DFT results

CsDy2Ag3Te5 (space group Cmcm) by r2SCAN+rVV10 (remark: 4f levels left out) → calculated energy band gap 1.3 eV
Fe2TiO5 (space group Cmcm) by r2SCAN+U+rVV10 → B0 193 GPa
Al4Fe5Si(10-2) surface (space group C2/m) by r²SCAN → surface energy σ 1.8 J m-2
Mg2HgZnS4 (space group I-42m), (102) surface by r2SCAN+rVV10 → surface energy σ 0.6 J m-2
InScTe3 (space group Cmc2_1) by HSE06 → calculated energy band gap 1.1 eV
CaF6Nb(11-1) surface (space group R-3m) by r²SCAN → surface energy σ 0.3 J m-2
Bi4GeS7 (space group P-3m1), Zr_Bi defect by a hydrogen-like model (on r2SCAN+rVV10's band mass) (remark: a hydrogen-like estimate) → HSE06 trap depth of the deepest defect level, relative to the nearest band edge 0.00 eV, HSE06 zirconium donor ionization energy 0.00 eV
Sb2Se2S (space group R3m), (11-20) surface by r2SCAN+rVV10 → surface energy σ 0.4 J m-2
brannerite-type ZnV2O6 (space group C2/m), element: O, face: (1 1 1) by r2SCAN+U → surface oxygen vacancy formation energy 2.53 eV
Cu6SnWS8 (space group P-4m2), (001) surface by r²SCAN → surface energy σ 0.4 J m-2
chalcopyrite As2GeMg by r²SCAN → calculated energy band gap 1.2 eV
CdGaSbSe (space group Pca2_1) by HSE06 → calculated min. direct gap 1.17 eV
CaCu4La(121) surface (space group Imm2) by r²SCAN → surface energy σ 0.9 J m-2
InTi2Zn2 (space group Cmmm) by r2SCAN+rVV10 → volume per atom 16 Å^3/atom
P3SbSn2Zn2 (space group C2), Cl_i defect by the study of a defect (r2SCAN+rVV10, against HSE06's band edges) → energy of formation of the defect with the Fermi energy at the gap centre, in the growth limit that favours it 2.89 eV, interstitial formation energy at mid-gap (elemental reference) 0.91 eV
Mg23Zn8SnS32 (space group P-42m) by r2SCANh → formation energy -1.4 eV per atom